Relaxed structures from a DFT study of interstitial C at the prismatic ⟨a⟩ edge dislocation in Ti (P63/mmc)

They can include metastable forms and reference structures, such as a clean host or a free molecule. Learned potentials proposed many of the starting structures, and made any amorphous part.

The defect in the dipole's cell (CTi648), relaxed in PBEsol with the first 428 atoms held:
649
Lattice="39.0903 0 0 1.3669 30.2865 0 0 0 9.1859" pbc="T T T"
Ti 35.373 1.464 0.001
Ti 38.375 1.549 0.001
Ti 20.424 1.571 0.001
Ti 2.349 1.72 0.001
Ti 17.387 1.731 0.001
Ti 5.351 1.794 0.001
Ti 8.366 1.8 0.001
Ti 11.387 1.804 0.001
Ti 14.396 1.802 0.001
Ti 24.913 3.932 0.001
Ti 27.893 3.876 0.001
Ti 30.874 3.868 0.001
Ti 33.861 3.909 0.001
Ti 21.937 4.013 0.001
Ti 36.849 3.979 0.001
Ti 0.764 4.079 0.001
Ti 18.945 4.115 0.001
Ti 3.854 4.269 0.001
Ti 6.862 4.295 0.001
Ti 9.87 4.295 0.001
Ti 12.877 4.305 0.001
Ti 15.878 4.289 0.001
Ti 26.432 6.398 0.001
Ti 29.382 6.362 0.001
Ti 32.337 6.375 0.001
Ti 35.302 6.436 0.001
Ti 23.477 6.478 0.001
Ti 38.282 6.525 0.001
Ti 2.228 6.642 0.002
Ti 20.506 6.574 0.001
Ti 17.483 6.685 0.001
Ti 5.391 6.898 0.001
Ti 8.375 6.884 0.002
Ti 11.351 6.891 0.001
Ti 14.333 6.92 0.001
Ti 27.943 8.894 0.002
Ti 30.827 8.877 0.002
Ti 33.71 8.913 0.002
Ti 25.071 8.961 0.001
Ti 36.578 9 0.001
Ti 22.211 9.059 0.001
Ti 39.423 9.109 0.001
Ti 19.377 9.171 0.001
Ti 3.113 9.296 0.001
Ti 16.602 9.344 0.001
Ti 5.839 9.607 0.001
Ti 8.523 9.632 0
Ti 11.192 9.638 0.001
Ti 13.875 9.627 0
Ti 35.054 11.508 0.001
Ti 23.729 11.575 0.001
Ti 37.869 11.627 0.001
Ti 20.923 11.703 0.001
Ti 1.561 11.802 0.001
Ti 18.141 11.864 0.001
Ti 4.327 12.024 0.001
Ti 15.372 12.058 0
Ti 7.117 12.158 0
Ti 9.85 12.176 0
Ti 12.583 12.172 0
Ti 39.161 14.312 0.001
Ti 19.621 14.385 0.001
Ti 2.85 14.49 0
Ti 16.836 14.532 0
Ti 5.649 14.619 0
Ti 14.035 14.642 0
Ti 8.451 14.713 0
Ti 11.234 14.721 0
Ti 1.383 16.986 0.001
Ti 18.288 17.035 0.001
Ti 4.19 17.102 0
Ti 15.478 17.134 0
Ti 7.008 17.199 0
Ti 12.66 17.216 0
Ti 9.834 17.254 0
Ti 2.712 19.585 0
Ti 16.933 19.626 0.001
Ti 5.546 19.679 0
Ti 8.393 19.742 0
Ti 14.098 19.705 0
Ti 11.25 19.751 0
Ti 4.048 22.139 0
Ti 6.919 22.209 0
Ti 9.806 22.24 0
Ti 12.693 22.23 0
Ti 15.567 22.177 0
Ti 2.381 24.583 0.001
Ti 17.145 24.63 0.001
Ti 5.343 24.656 0.001
Ti 8.299 24.703 0.001
Ti 11.252 24.716 0.001
Ti 14.201 24.69 0
Ti 39.858 26.967 0.001
Ti 3.774 27.076 0.001
Ti 6.763 27.138 0.001
Ti 15.732 27.129 0.001
Ti 18.709 27.059 0.001
Ti 9.754 27.17 0.001
Ti 12.748 27.167 0.001
Ti 38.268 29.313 0.001
Ti 2.236 29.48 0.001
Ti 20.234 29.476 0.001
Ti 5.241 29.573 0.001
Ti 8.236 29.614 0.001
Ti 11.249 29.623 0.001
Ti 14.257 29.614 0.001
Ti 17.243 29.571 0.001
Ti 36.899 0.769 2.298
Ti 0.867 0.935 2.298
Ti 18.854 0.921 2.297
Ti 3.864 1.004 2.298
Ti 6.856 1.041 2.298
Ti 9.875 1.048 2.298
Ti 12.889 1.037 2.298
Ti 15.872 0.995 2.297
Ti 32.376 3.125 2.298
Ti 23.403 3.187 2.298
Ti 35.368 3.178 2.298
Ti 20.412 3.292 2.297
Ti 38.373 3.281 2.298
Ti 2.346 3.454 2.298
Ti 5.339 3.489 2.298
Ti 8.357 3.471 2.298
Ti 11.383 3.473 2.298
Ti 14.395 3.491 2.297
Ti 17.376 3.454 2.297
Ti 24.949 5.619 2.298
Ti 27.9 5.572 2.298
Ti 30.854 5.567 2.298
Ti 33.814 5.604 2.298
Ti 22 5.694 2.297
Ti 36.776 5.669 2.298
Ti 0.678 5.772 2.298
Ti 19.022 5.796 2.297
Ti 3.771 5.925 2.298
Ti 6.843 5.861 2.298
Ti 9.865 5.852 2.298
Ti 12.887 5.869 2.298
Ti 15.95 5.94 2.297
Ti 29.377 8.042 2.298
Ti 23.627 8.146 2.298
Ti 26.494 8.072 2.298
Ti 32.266 8.056 2.298
Ti 35.148 8.111 2.298
Ti 20.787 8.239 2.297
Ti 38.002 8.199 2.298
Ti 1.756 8.311 2.298
Ti 7.156 8.42 2.299
Ti 9.861 8.409 2.297
Ti 12.566 8.43 2.298
Ti 17.958 8.35 2.297
Ti 4.507 8.522 2.297
Ti 15.214 8.545 2.297
Ti 27.948 10.547 2.298
Ti 30.805 10.533 2.298
Ti 25.107 10.613 2.298
Ti 33.66 10.571 2.298
Ti 22.278 10.708 2.297
Ti 36.501 10.655 2.298
Ti 19.467 10.822 2.297
Ti 39.325 10.765 2.298
Ti 3.027 10.933 2.298
Ti 8.491 11.031 2.296
Ti 11.216 11.036 2.297
Ti 16.682 10.976 2.297
Ti 5.783 11.106 2.297
Ti 13.925 11.126 2.296
Ti 37.844 13.247 2.298
Ti 20.94 13.322 2.297
Ti 1.539 13.408 2.297
Ti 18.159 13.468 2.297
Ti 4.312 13.583 2.297
Ti 15.382 13.616 2.296
Ti 7.101 13.678 2.296
Ti 9.845 13.676 2.296
Ti 12.59 13.691 2.296
Ti 39.16 15.911 2.297
Ti 2.842 16.089 2.297
Ti 16.836 16.133 2.297
Ti 5.642 16.208 2.297
Ti 14.029 16.231 2.296
Ti 8.444 16.283 2.297
Ti 11.225 16.29 2.296
Ti 1.352 18.601 2.297
Ti 4.16 18.729 2.297
Ti 18.306 18.656 2.297
Ti 6.988 18.82 2.297
Ti 12.653 18.835 2.297
Ti 15.484 18.76 2.297
Ti 9.82 18.866 2.297
Ti 2.621 21.239 2.297
Ti 5.482 21.335 2.297
Ti 16.987 21.277 2.297
Ti 8.358 21.395 2.297
Ti 11.242 21.402 2.297
Ti 14.12 21.357 2.297
Ti 3.851 23.811 2.297
Ti 15.668 23.847 2.297
Ti 6.816 23.886 2.297
Ti 9.772 23.919 2.297
Ti 12.721 23.905 2.297
Ti 2.291 26.268 2.297
Ti 5.279 26.346 2.297
Ti 17.201 26.312 2.297
Ti 8.265 26.399 2.297
Ti 11.247 26.414 2.297
Ti 14.226 26.38 2.297
Ti 39.85 28.698 2.297
Ti 3.764 28.789 2.297
Ti 6.75 28.849 2.297
Ti 15.731 28.833 2.297
Ti 18.706 28.764 2.297
Ti 9.744 28.885 2.297
Ti 12.745 28.879 2.297
Ti 35.373 1.464 4.594
Ti 38.375 1.549 4.594
Ti 20.424 1.571 4.594
Ti 2.349 1.72 4.594
Ti 17.387 1.73 4.594
Ti 5.351 1.794 4.594
Ti 8.366 1.8 4.594
Ti 11.387 1.803 4.594
Ti 14.396 1.802 4.594
Ti 24.913 3.932 4.594
Ti 27.893 3.875 4.594
Ti 30.874 3.868 4.594
Ti 33.861 3.909 4.594
Ti 21.937 4.013 4.594
Ti 36.849 3.979 4.594
Ti 0.764 4.079 4.594
Ti 18.945 4.115 4.594
Ti 3.854 4.269 4.594
Ti 6.862 4.295 4.594
Ti 9.87 4.295 4.594
Ti 12.877 4.305 4.594
Ti 15.878 4.289 4.594
Ti 26.432 6.398 4.594
Ti 29.382 6.362 4.594
Ti 32.337 6.375 4.594
Ti 35.302 6.436 4.594
Ti 23.477 6.478 4.594
Ti 38.282 6.525 4.594
Ti 2.228 6.642 4.595
Ti 20.506 6.574 4.594
Ti 17.483 6.685 4.594
Ti 5.39 6.898 4.594
Ti 8.375 6.884 4.595
Ti 11.351 6.89 4.594
Ti 14.332 6.92 4.594
Ti 27.943 8.894 4.594
Ti 30.827 8.877 4.595
Ti 33.71 8.913 4.595
Ti 25.071 8.961 4.594
Ti 36.578 9 4.594
Ti 22.211 9.059 4.594
Ti 39.423 9.109 4.594
Ti 19.377 9.171 4.594
Ti 3.113 9.296 4.594
Ti 16.602 9.344 4.594
Ti 5.839 9.607 4.594
Ti 8.523 9.632 4.593
Ti 11.192 9.638 4.594
Ti 13.875 9.628 4.593
Ti 35.054 11.508 4.594
Ti 23.729 11.575 4.594
Ti 37.869 11.626 4.594
Ti 20.923 11.703 4.594
Ti 1.561 11.802 4.594
Ti 18.142 11.864 4.594
Ti 4.327 12.024 4.593
Ti 15.372 12.058 4.593
Ti 7.117 12.158 4.593
Ti 9.85 12.176 4.593
Ti 12.583 12.172 4.593
Ti 39.161 14.313 4.594
Ti 19.621 14.385 4.594
Ti 2.85 14.49 4.593
Ti 16.836 14.532 4.593
Ti 5.649 14.619 4.593
Ti 14.035 14.642 4.593
Ti 8.451 14.714 4.593
Ti 11.234 14.721 4.593
Ti 1.383 16.986 4.594
Ti 18.288 17.035 4.594
Ti 4.19 17.102 4.593
Ti 15.478 17.134 4.593
Ti 7.008 17.199 4.593
Ti 12.66 17.216 4.593
Ti 9.834 17.254 4.593
Ti 2.712 19.585 4.593
Ti 16.933 19.626 4.593
Ti 5.546 19.679 4.593
Ti 8.393 19.742 4.593
Ti 14.098 19.705 4.593
Ti 11.25 19.751 4.593
Ti 4.048 22.139 4.593
Ti 6.919 22.209 4.593
Ti 9.806 22.24 4.593
Ti 12.693 22.23 4.593
Ti 15.567 22.177 4.593
Ti 2.381 24.582 4.593
Ti 17.145 24.63 4.593
Ti 5.343 24.656 4.594
Ti 8.299 24.703 4.593
Ti 11.252 24.716 4.593
Ti 14.201 24.69 4.593
Ti 39.858 26.967 4.594
Ti 3.774 27.076 4.594
Ti 6.763 27.138 4.594
Ti 15.732 27.129 4.594
Ti 18.709 27.059 4.594
Ti 9.754 27.17 4.594
Ti 12.748 27.167 4.594
Ti 38.268 29.313 4.594
Ti 2.236 29.48 4.594
Ti 20.234 29.476 4.594
Ti 5.241 29.573 4.594
Ti 8.236 29.614 4.594
Ti 11.249 29.623 4.594
Ti 14.257 29.615 4.594
Ti 17.243 29.571 4.594
Ti 36.899 0.769 6.89
Ti 0.867 0.935 6.891
Ti 18.854 0.92 6.89
Ti 3.864 1.004 6.89
Ti 6.856 1.041 6.891
Ti 9.875 1.048 6.891
Ti 12.889 1.037 6.89
Ti 15.872 0.995 6.89
Ti 32.376 3.125 6.891
Ti 23.403 3.187 6.89
Ti 35.368 3.178 6.891
Ti 20.412 3.292 6.89
Ti 38.373 3.281 6.891
Ti 2.346 3.454 6.891
Ti 5.339 3.489 6.891
Ti 8.357 3.471 6.891
Ti 11.383 3.473 6.891
Ti 14.395 3.491 6.89
Ti 17.376 3.454 6.89
Ti 24.949 5.619 6.891
Ti 27.901 5.572 6.891
Ti 30.854 5.567 6.891
Ti 33.814 5.604 6.891
Ti 22 5.694 6.89
Ti 36.776 5.669 6.891
Ti 0.678 5.773 6.891
Ti 19.022 5.796 6.89
Ti 3.771 5.925 6.891
Ti 6.843 5.861 6.89
Ti 9.865 5.852 6.891
Ti 12.887 5.869 6.891
Ti 15.95 5.94 6.89
Ti 29.377 8.042 6.891
Ti 23.627 8.146 6.891
Ti 26.494 8.072 6.891
Ti 32.266 8.056 6.891
Ti 35.148 8.111 6.891
Ti 20.787 8.239 6.89
Ti 38.002 8.199 6.891
Ti 1.756 8.311 6.891
Ti 7.156 8.42 6.893
Ti 9.861 8.409 6.89
Ti 12.566 8.43 6.89
Ti 17.958 8.35 6.89
Ti 4.507 8.522 6.89
Ti 15.214 8.545 6.89
Ti 27.948 10.547 6.891
Ti 30.805 10.533 6.891
Ti 25.107 10.613 6.891
Ti 33.66 10.571 6.891
Ti 22.278 10.708 6.89
Ti 36.501 10.655 6.891
Ti 19.467 10.822 6.89
Ti 39.325 10.765 6.891
Ti 3.027 10.933 6.891
Ti 8.491 11.031 6.889
Ti 11.216 11.037 6.89
Ti 16.682 10.977 6.89
Ti 5.783 11.106 6.89
Ti 13.925 11.126 6.889
Ti 37.844 13.247 6.891
Ti 20.94 13.322 6.89
Ti 1.539 13.408 6.89
Ti 18.159 13.468 6.89
Ti 4.312 13.583 6.89
Ti 15.382 13.616 6.889
Ti 7.101 13.678 6.889
Ti 9.845 13.676 6.89
Ti 12.59 13.691 6.889
Ti 39.16 15.911 6.89
Ti 2.842 16.089 6.89
Ti 16.835 16.133 6.89
Ti 5.642 16.209 6.89
Ti 14.029 16.231 6.89
Ti 8.444 16.283 6.89
Ti 11.226 16.29 6.89
Ti 1.352 18.601 6.89
Ti 4.16 18.729 6.89
Ti 18.306 18.656 6.89
Ti 6.988 18.82 6.89
Ti 12.653 18.835 6.89
Ti 15.484 18.76 6.89
Ti 9.82 18.866 6.89
Ti 2.621 21.239 6.89
Ti 5.482 21.335 6.89
Ti 16.987 21.277 6.89
Ti 8.358 21.395 6.89
Ti 11.242 21.402 6.89
Ti 14.12 21.357 6.89
Ti 3.851 23.811 6.89
Ti 15.668 23.847 6.89
Ti 6.816 23.886 6.89
Ti 9.772 23.919 6.89
Ti 12.721 23.905 6.89
Ti 2.291 26.268 6.89
Ti 5.279 26.346 6.89
Ti 17.201 26.312 6.89
Ti 8.265 26.399 6.89
Ti 11.247 26.414 6.89
Ti 14.226 26.38 6.89
Ti 39.85 28.698 6.89
Ti 3.764 28.789 6.89
Ti 6.75 28.849 6.89
Ti 15.731 28.832 6.89
Ti 18.706 28.764 6.89
Ti 9.744 28.885 6.89
Ti 12.745 28.879 6.89
Ti 26.39 1.421 0.001
Ti 29.389 1.388 0.004
Ti 32.389 1.414 0.001
Ti 23.407 1.486 0.001
Ti 29.386 11.415 0.002
Ti 32.225 11.428 0.001
Ti 26.554 11.475 0
Ti 27.993 14.002 0
Ti 30.788 13.963 0.001
Ti 33.587 14.03 0.002
Ti 25.188 14.094 0.001
Ti 36.386 14.142 0.001
Ti 22.401 14.229 0.001
Ti 29.407 16.555 0.002
Ti 34.924 16.653 0.001
Ti 23.858 16.753 0.005
Ti 37.693 16.82 0.002
Ti 21.08 16.901 0.005
Ti 33.462 19.146 0.009
Ti 25.33 19.253 0.03
Ti 36.207 19.304 0.004
Ti 22.555 19.401 0
Ti 19.756 19.527 -0.001
Ti 38.986 19.47 0.001
Ti 34.738 21.74 0.001
Ti 1.204 22.045 0.001
Ti 21.247 21.998 0.004
Ti 18.421 22.095 0.001
Ti 35.356 24.346 0.001
Ti 26.199 24.365 0.011
Ti 38.477 24.481 0.001
Ti 20.098 24.55 0.001
Ti 30.774 26.809 0.01
Ti 21.703 26.946 0.001
Ti 29.246 29.23 0.002
Ti 32.28 29.232 0.002
Ti 23.259 29.327 0
Ti 26.239 29.27 0.003
Ti 35.281 29.26 0.002
Ti 29.406 21.86 0.168
Ti 24.87 0.695 2.298
Ti 27.871 0.665 2.298
Ti 30.901 0.664 2.298
Ti 33.899 0.691 2.298
Ti 21.883 0.768 2.297
Ti 26.385 3.132 2.297
Ti 29.38 3.109 2.297
Ti 29.374 13.03 2.299
Ti 32.213 13.046 2.299
Ti 26.549 13.093 2.299
Ti 35.035 13.133 2.298
Ti 23.736 13.192 2.298
Ti 30.783 15.531 2.3
Ti 27.976 15.57 2.3
Ti 33.586 15.61 2.299
Ti 25.181 15.675 2.299
Ti 36.382 15.735 2.298
Ti 22.395 15.827 2.298
Ti 19.617 15.99 2.297
Ti 29.407 18.049 2.3
Ti 26.638 18.088 2.301
Ti 32.135 18.059 2.299
Ti 34.916 18.194 2.299
Ti 23.857 18.337 2.299
Ti 37.673 18.415 2.297
Ti 21.097 18.519 2.298
Ti 28.015 20.498 2.304
Ti 30.796 20.558 2.3
Ti 33.444 20.626 2.299
Ti 25.381 20.897 2.297
Ti 36.13 20.922 2.298
Ti 22.649 21.042 2.298
Ti 38.882 21.12 2.298
Ti 19.834 21.171 2.297
C 29.367 22.033 2.3
Ti 27.78 23.387 2.3
Ti 33.778 23.369 2.298
Ti 30.814 23.491 2.299
Ti 24.621 23.559 2.301
Ti 36.912 23.604 2.298
Ti 21.612 23.667 2.297
Ti 39.955 23.716 2.297
Ti 18.627 23.759 2.297
Ti 26.229 26.003 2.299
Ti 29.238 26.032 2.299
Ti 32.313 26.009 2.299
Ti 35.295 25.997 2.298
Ti 23.176 26.12 2.298
Ti 20.177 26.228 2.297
Ti 38.375 26.166 2.297
Ti 24.724 28.521 2.298
Ti 27.725 28.49 2.298
Ti 30.763 28.499 2.298
Ti 33.791 28.483 2.298
Ti 36.79 28.53 2.298
Ti 21.696 28.668 2.297
Ti 29.408 21.86 4.434
Ti 26.389 1.421 4.595
Ti 29.389 1.388 4.592
Ti 32.389 1.413 4.595
Ti 23.407 1.485 4.595
Ti 29.386 11.415 4.595
Ti 32.225 11.427 4.596
Ti 26.554 11.475 4.596
Ti 27.993 14.002 4.599
Ti 30.788 13.963 4.598
Ti 33.587 14.029 4.595
Ti 25.188 14.094 4.596
Ti 36.386 14.142 4.595
Ti 22.401 14.229 4.595
Ti 26.631 16.61 4.61
Ti 29.407 16.555 4.599
Ti 32.142 16.564 4.602
Ti 34.924 16.653 4.597
Ti 23.858 16.753 4.593
Ti 37.693 16.821 4.593
Ti 21.081 16.902 4.591
Ti 28.055 19.146 4.627
Ti 33.462 19.146 4.589
Ti 30.763 19.232 4.616
Ti 25.33 19.254 4.569
Ti 36.207 19.304 4.592
Ti 22.555 19.401 4.597
Ti 19.756 19.527 4.596
Ti 38.986 19.47 4.594
Ti 34.738 21.74 4.598
Ti 24.05 21.876 4.601
Ti 32.117 21.861 4.638
Ti 37.468 21.933 4.597
Ti 1.204 22.045 4.593
Ti 21.247 21.998 4.591
Ti 18.421 22.095 4.594
Ti 35.355 24.346 4.596
Ti 26.199 24.366 4.589
Ti 32.303 24.434 4.607
Ti 23.086 24.451 4.604
Ti 29.246 24.466 4.615
Ti 38.477 24.481 4.594
Ti 20.098 24.55 4.595
Ti 24.73 26.801 4.6
Ti 27.721 26.804 4.6
Ti 30.774 26.809 4.587
Ti 33.811 26.794 4.602
Ti 36.801 26.796 4.598
Ti 21.703 26.946 4.594
Ti 29.246 29.229 4.595
Ti 32.28 29.232 4.594
Ti 23.258 29.328 4.596
Ti 26.239 29.27 4.593
Ti 35.281 29.26 4.594
Ti 26.742 21.76 4.657
Ti 24.872 0.693 6.891
Ti 27.878 0.664 6.891
Ti 30.894 0.663 6.891
Ti 33.898 0.689 6.891
Ti 21.882 0.769 6.891
Ti 26.385 3.133 6.891
Ti 29.38 3.106 6.891
Ti 29.374 13.032 6.892
Ti 32.212 13.05 6.892
Ti 26.549 13.101 6.892
Ti 35.034 13.135 6.891
Ti 23.736 13.194 6.891
Ti 30.78 15.541 6.893
Ti 27.98 15.588 6.893
Ti 33.583 15.614 6.892
Ti 25.176 15.686 6.892
Ti 36.383 15.739 6.891
Ti 22.393 15.834 6.891
Ti 19.619 15.99 6.89
Ti 29.402 18.092 6.894
Ti 32.133 18.085 6.892
Ti 26.623 18.166 6.894
Ti 34.907 18.206 6.891
Ti 23.875 18.335 6.892
Ti 37.668 18.412 6.891
Ti 21.099 18.507 6.891
Ti 28.117 20.646 6.895
Ti 30.744 20.642 6.893
Ti 33.41 20.625 6.892
Ti 25.381 20.799 6.89
Ti 36.122 20.918 6.891
Ti 22.636 21.045 6.89
Ti 38.882 21.118 6.891
Ti 19.835 21.174 6.89
Ti 33.741 23.348 6.892
Ti 27.781 23.401 6.892
Ti 30.764 23.408 6.892
Ti 24.693 23.529 6.893
Ti 36.914 23.603 6.89
Ti 21.609 23.655 6.891
Ti 39.956 23.715 6.89
Ti 18.625 23.761 6.89
Ti 26.249 25.979 6.892
Ti 29.262 26.007 6.891
Ti 32.268 25.992 6.892
Ti 35.28 25.985 6.891
Ti 23.18 26.121 6.891
Ti 20.18 26.225 6.89
Ti 38.379 26.166 6.89
Ti 24.734 28.522 6.891
Ti 27.725 28.49 6.891
Ti 30.763 28.485 6.891
Ti 33.786 28.484 6.891
Ti 36.785 28.529 6.891
Ti 21.696 28.665 6.891
Ti 26.741 21.761 9.117
Ti 32.116 21.861 9.147
Ti 26.631 16.61 9.177
Ti 32.142 16.565 9.183
Ti 28.054 19.146 9.165
Ti 30.762 19.231 9.171
Ti 24.049 21.876 9.179
Ti 37.468 21.933 9.185
Ti 32.304 24.434 9.178
Ti 23.087 24.45 9.177
Ti 29.245 24.466 9.17
Ti 24.73 26.801 9.182
Ti 27.722 26.805 9.183
Ti 33.811 26.794 9.18
Ti 36.801 26.796 9.183

The defect in the perfect supercell (CTi256), relaxed in PBEsol with the first 40 atoms held:
257
Lattice="23.2114 0 0 11.6057 20.1017 0 0 0 9.1859" pbc="T T T"
Ti 13.056 4.188 0
Ti 13.056 9.213 0
Ti 8.704 11.726 0
Ti 17.409 11.726 0
Ti 21.761 14.239 0
Ti 24.662 14.239 0
Ti 27.564 14.239 0
Ti 23.212 16.751 0
Ti 26.113 16.751 0
Ti 24.662 19.264 0
Ti 13.056 0.838 2.297
Ti 13.056 5.863 2.297
Ti 11.606 8.376 2.297
Ti 14.507 8.376 2.297
Ti 10.155 10.888 2.297
Ti 13.056 10.888 2.297
Ti 15.958 10.888 2.297
Ti 20.31 13.401 2.297
Ti 29.014 13.401 2.297
Ti 24.662 15.914 2.297
Ti 13.056 4.188 4.593
Ti 13.056 9.213 4.593
Ti 8.704 11.726 4.593
Ti 17.409 11.726 4.593
Ti 21.761 14.239 4.593
Ti 24.662 14.239 4.593
Ti 27.564 14.239 4.593
Ti 23.212 16.751 4.593
Ti 26.113 16.751 4.593
Ti 24.662 19.264 4.593
Ti 13.056 0.838 6.889
Ti 13.056 5.863 6.889
Ti 11.606 8.376 6.889
Ti 14.507 8.376 6.889
Ti 10.155 10.888 6.889
Ti 13.056 10.888 6.889
Ti 15.958 10.888 6.889
Ti 20.31 13.401 6.889
Ti 29.014 13.401 6.889
Ti 24.662 15.914 6.889
Ti 8.713 1.676 -0.001
Ti 11.609 1.676 0
Ti 14.506 1.676 0
Ti 17.402 1.677 -0.001
Ti 10.162 4.19 -0.001
Ti 15.952 4.19 0
Ti 11.608 6.702 0
Ti 14.506 6.702 0
Ti 7.259 9.219 -0.001
Ti 10.158 9.215 -0.001
Ti 15.957 9.215 0
Ti 18.856 9.219 0
Ti 24.663 9.212 0.001
Ti 11.607 11.725 0
Ti 14.508 11.724 0
Ti 20.309 11.729 0
Ti 23.211 11.727 0
Ti 26.114 11.727 0
Ti 29.016 11.729 0
Ti 10.154 14.233 0
Ti 15.961 14.233 0
Ti 18.861 14.237 0
Ti 30.465 14.238 0
Ti 17.413 16.745 0
Ti 31.913 16.745 0
Ti 20.311 16.751 0
Ti 29.015 16.751 0
Ti 18.858 19.265 0.002
Ti 21.762 19.265 0
Ti 27.563 19.265 0
Ti 30.467 19.265 0.002
Ti 1.451 0.829 2.24
Ti 2.907 3.355 2.238
Ti 23.203 3.354 2.241
Ti 4.378 0.823 2.27
Ti 7.261 0.835 2.295
Ti 10.158 0.836 2.297
Ti 15.953 0.837 2.297
Ti 18.849 0.835 2.295
Ti 21.733 0.822 2.27
Ti 8.706 3.349 2.294
Ti 11.606 3.349 2.297
Ti 14.504 3.35 2.296
Ti 17.403 3.35 2.294
Ti 5.816 3.353 2.293
Ti 20.294 3.354 2.292
Ti 4.361 5.873 2.293
Ti 7.256 5.865 2.291
Ti 10.155 5.863 2.296
Ti 15.956 5.864 2.296
Ti 18.855 5.864 2.291
Ti 21.751 5.873 2.293
Ti 24.662 5.895 2.269
Ti 5.803 8.379 2.294
Ti 8.705 8.375 2.296
Ti 17.407 8.375 2.296
Ti 20.308 8.379 2.294
Ti 23.208 8.384 2.294
Ti 26.115 8.385 2.294
Ti 7.253 10.889 2.297
Ti 18.858 10.89 2.297
Ti 21.758 10.892 2.296
Ti 24.661 10.891 2.295
Ti 27.564 10.892 2.297
Ti 8.702 13.399 2.297
Ti 11.605 13.4 2.296
Ti 14.506 13.399 2.297
Ti 17.409 13.399 2.297
Ti 23.211 13.402 2.296
Ti 26.111 13.402 2.296
Ti 10.152 15.91 2.295
Ti 13.056 15.91 2.292
Ti 15.959 15.91 2.295
Ti 18.861 15.91 2.297
Ti 21.761 15.913 2.297
Ti 27.561 15.913 2.297
Ti 30.462 15.91 2.297
Ti 11.6 18.412 2.293
Ti 14.51 18.412 2.294
Ti 17.414 18.42 2.295
Ti 20.311 18.425 2.296
Ti 23.211 18.425 2.297
Ti 26.11 18.425 2.297
Ti 29.01 18.424 2.296
Ti 31.908 18.42 2.295
C 1.45 2.512 3.443
Ti 2.909 1.672 4.645
Ti 5.818 1.673 4.593
Ti 8.709 1.675 4.593
Ti 11.608 1.676 4.592
Ti 14.506 1.676 4.592
Ti 17.406 1.676 4.593
Ti 20.296 1.673 4.592
Ti 23.204 1.67 4.647
Ti 4.378 4.204 4.616
Ti 7.263 4.191 4.591
Ti 10.159 4.189 4.591
Ti 15.954 4.189 4.591
Ti 18.851 4.191 4.592
Ti 21.734 4.203 4.616
Ti 24.662 4.197 4.644
Ti 5.811 6.707 4.591
Ti 8.707 6.702 4.593
Ti 11.607 6.702 4.593
Ti 14.507 6.702 4.593
Ti 17.407 6.702 4.593
Ti 20.304 6.707 4.591
Ti 23.207 6.715 4.592
Ti 26.118 6.716 4.593
Ti 7.257 9.217 4.591
Ti 10.157 9.214 4.593
Ti 15.957 9.214 4.593
Ti 18.858 9.217 4.591
Ti 21.759 9.217 4.593
Ti 24.663 9.218 4.595
Ti 27.566 9.217 4.593
Ti 11.607 11.726 4.593
Ti 14.508 11.725 4.593
Ti 20.309 11.728 4.592
Ti 23.212 11.727 4.592
Ti 26.113 11.728 4.592
Ti 29.016 11.728 4.592
Ti 10.154 14.235 4.591
Ti 13.058 14.236 4.593
Ti 15.96 14.235 4.592
Ti 18.861 14.237 4.592
Ti 30.466 14.238 4.592
Ti 11.605 16.743 4.592
Ti 14.51 16.744 4.592
Ti 17.411 16.749 4.593
Ti 31.915 16.749 4.594
Ti 20.311 16.752 4.592
Ti 29.014 16.752 4.592
Ti 13.057 19.235 4.617
Ti 15.968 19.253 4.593
Ti 18.863 19.263 4.595
Ti 21.762 19.264 4.593
Ti 27.563 19.264 4.592
Ti 30.462 19.263 4.596
Ti 33.357 19.254 4.593
Ti 1.449 0.812 6.901
Ti 4.385 0.817 6.892
Ti 7.265 0.834 6.891
Ti 10.16 0.836 6.888
Ti 15.95 0.836 6.889
Ti 18.845 0.834 6.891
Ti 21.725 0.818 6.894
Ti 5.812 3.343 6.888
Ti 8.71 3.349 6.888
Ti 11.606 3.349 6.889
Ti 17.399 3.35 6.888
Ti 20.298 3.343 6.887
Ti 2.92 3.363 6.9
Ti 14.504 3.35 6.889
Ti 23.19 3.362 6.9
Ti 4.351 5.875 6.888
Ti 7.251 5.862 6.885
Ti 10.155 5.862 6.889
Ti 15.957 5.862 6.888
Ti 18.86 5.862 6.885
Ti 21.76 5.875 6.887
Ti 24.661 5.901 6.892
Ti 5.805 8.382 6.888
Ti 8.703 8.376 6.889
Ti 17.408 8.376 6.888
Ti 20.306 8.382 6.887
Ti 23.207 8.388 6.889
Ti 26.115 8.389 6.89
Ti 7.253 10.89 6.889
Ti 18.858 10.89 6.889
Ti 21.758 10.894 6.888
Ti 24.661 10.894 6.891
Ti 27.564 10.895 6.888
Ti 8.702 13.399 6.889
Ti 11.604 13.4 6.889
Ti 14.507 13.4 6.889
Ti 17.409 13.399 6.889
Ti 23.21 13.403 6.889
Ti 26.111 13.403 6.889
Ti 10.15 15.907 6.888
Ti 13.055 15.915 6.886
Ti 15.961 15.907 6.888
Ti 18.862 15.909 6.888
Ti 21.762 15.912 6.889
Ti 27.561 15.912 6.89
Ti 30.46 15.909 6.889
Ti 11.593 18.419 6.887
Ti 14.517 18.42 6.888
Ti 17.416 18.416 6.89
Ti 20.313 18.423 6.891
Ti 23.212 18.425 6.889
Ti 26.11 18.425 6.89
Ti 29.008 18.423 6.891
Ti 31.904 18.416 6.891
Ti 2.924 1.663 9.17
Ti 5.814 1.682 9.184
Ti 20.3 1.682 9.184
Ti 23.191 1.665 9.172
Ti 4.387 4.209 9.177
Ti 7.267 4.192 9.182
Ti 18.846 4.192 9.182
Ti 21.727 4.208 9.178
Ti 24.661 4.214 9.171
Ti 5.813 6.711 9.181
Ti 8.71 6.704 9.182
Ti 17.404 6.704 9.183
Ti 20.302 6.711 9.182
Ti 23.201 6.708 9.183
Ti 26.125 6.707 9.184
Ti 21.757 9.22 9.185
Ti 27.569 9.221 9.185
Ti 13.057 14.233 9.183
Ti 11.603 16.739 9.183
Ti 14.512 16.739 9.183
Ti 13.056 19.225 9.179
Ti 15.959 19.253 9.185
Ti 33.368 19.252 9.184
